First-principles data

## GaSrPO (space group P3m1, #156)
mBEEF results
mh* (harmonic average over directions): 0.285 m_e

## Ga₂Cu₂Se₃S (space group C2, #5)
DFT (r2SCAN) results
mh* (harmonic average over directions): 0.281 m_e
largest normal-mode wavenumber at the simulation cell's Brillouin-zone center: 327.3 cm^-1
energy of mixing ΔE_mix (reference states: CuGaSe₂ and CuGaS₂, both in space group I4̄2d): 4.021 meV per atom